DFT results

[r²SCAN] W2TaMo3 [P2/m]: average volume per atom = 16.1 A^3/atom